LiCuGe (P4/nmm)
functional: r²SCAN+rVV10
volume: 15.2 Å³ per atom

SbBO3 (Pc)
functional: rev-vdW-DF2
net magnetic moment: 0.00 μB per atom

Sr2GaSbO6 (R-3)
functional: HSE
net magnetic moment: 0.00 μB per atom

BeTiO3 (Amm2)
functional: HSE
computed band gap: 4.29 eV